Computed values

CrFe$_2$Al in P4/mmm | r²SCAN | density of states within about 0.2 eV of the Fermi level 0.987 states/eV per atom | mean Fermi velocity 2.160 10⁵ m/s
CoAu2Sn2 in P3m1 | WC | density of states within about 0.2 eV of the Fermi level 0.467 states/eV per atom
fcc neptunium dihydride | r²SCAN (remark: not the ground state; doubtful: the cell's symmetry or starting geometry may have kept it from a lower structure) | density of states within about 0.2 eV of the Fermi level 0.876 states/eV per atom | mean Fermi velocity 1.767 10⁵ m/s | spin polarisation near the Fermi level 64.37 %
CmO$_2$ in Fm$\bar{3}$m | HSE (remark: doubtful) | density of states within about 0.2 eV of the Fermi level 0.073 states/eV per atom | spin polarisation near the Fermi level 100 %
hcp Al in P63/mmc, +1.6% uniaxial strain along [0001] | HSE12s | density of states within about 0.2 eV of the Fermi level 0.365 states/eV per atom | mean Fermi velocity 16.63 10⁵ m/s
Mg2La2Sb2As in I4/mmm | r²SCAN | density of states within about 0.2 eV of the Fermi level 0.372 states/eV per atom | shear modulus (Hill average) 33.59 GPa | Young's modulus (Hill average) 83.36 GPa | elastic constant C11 117.0 GPa | elastic constant C12 30.94 GPa | elastic constant C13 19.74 GPa
MoReTe$_4$ in P$\bar{6}$m2, at 6 GPa | r²SCAN | density of states within about 0.2 eV of the Fermi level 0.568 states/eV per atom
MoPd$_2$Cu in I4/mmm | r2SCAN-L | density of states within about 0.2 eV of the Fermi level 0.818 states/eV per atom | mean Fermi velocity 2.927 10⁵ m/s
UCo$_2$Ge$_2$ in I4/mmm | PBEsol+SOC (remark: doubtful: the cells may be in different spin or electronic states, so their differences needn't come from the stated change) | density of states within about 0.2 eV of the Fermi level 2.453 states/eV per atom | largest spin moment on one atom 0.047 μB
Cu$_3$SbS$_4$ in P$\bar{4}$3m, -3% biaxial strain in the (110) plane, other dimensions held | r²SCAN | density of states within about 0.2 eV of the Fermi level 0.193 states/eV per atom | energy relative to the unstrained cell 3.602 meV/atom | mean in-plane stress, positive in tension -1.418 GPa
YbNiIn2 in Cmcm, -1% uniaxial strain along [010] | HSE12s | density of states within about 0.2 eV of the Fermi level 0.333 states/eV per atom
ScNi$_6$Zn in P$\bar{6}$m2 | HSE | density of states within about 0.2 eV of the Fermi level 0.319 states/eV per atom | spin polarisation near the Fermi level -42.26 % | largest spin moment on one atom 0.607 μB